DFT results

According to r2SCAN-D4/SMD//B3LYP-D4 with no outer waters and a literature proton hydration energy, [Ti(C2H4NO2)2(OH)2] = [TiO(C2H4NO2)2(OH)]⁻ + H⁺ in aqueous solution (ligand, in any protonation state: glycinate) (remark: the same calculation in ωB97M-V/SMD missed its lab check; the method's mean absolute error on like measurements is 4.0 log units) has a pK_a at 25 °C of 8.3.

According to r2SCAN-D4/SMD//B3LYP-D4 with 12 explicit outer waters, the acid-base equilibrium Ce(C2O4)(H2O)7⁺ = Ce(C2O4)(OH)(H2O)4⁰ + 2 H2O + H⁺ in aqueous medium (ligand, in any protonation state: oxalate) (remark: the same calculation in ωB97M-V/SMD missed its lab check; the method's mean absolute error on like measurements is 2.6 log units; Ce's f orbital was held fixed, which can move it by several kJ/mol) has a pK_a at 25 °C of 6.6.

According to r2SCAN-D4/SMD//B3LYP-D4 with no outer waters and a literature proton hydration energy, the dissociation step [Cr(C2H6O7P2)(H2O)4]⁺ = [Cr(C2H5O7P2)(H2O)4] + H⁺ (aqueous) (ligand, in any protonation state: 1-hydroxyethane-1,1-diphosphonate) (remark: the same calculation in ωB97M-V/SMD missed its lab check; the method's mean absolute error on like measurements is 4.0 log units) has a pK_a at 25 °C of -0.9.

According to ωB97M-V/C-PCM//B3LYP-D4 with no outer waters and a literature proton hydration energy, the aqueous equilibrium [Au(C2O4)(H2O)]⁻ ⇌ [Au(C2O4)(OH)]²⁻ + H⁺ (ligand, in any protonation state: oxalate) (remark: the same calculation in ωB97M-V/SMD missed its lab check) has a pK_a at 25 °C of 4.8.